First-principles data

- GaN [P6$_{3}$mc, No. 186], ordered Al-for-Ga substitution (1 per 6 Ga sites), wurtzite-type, uncharged Ga$_{5}$AlN$_{6}$ cell in space group P31m, under pure shear stress along [$\bar{1}$2$\bar{1}$0] on (10$\bar{1}$0), remaining stresses relaxed: HSE06 on r2SCAN geometries (remark: on a coarse k-mesh that may miss the band edges) E$_{LUMO}$ − E$_{HOMO}$ at the r²SCAN σ$_{max}$ (0 in case of carrier doping by the impurity) 2.72 eV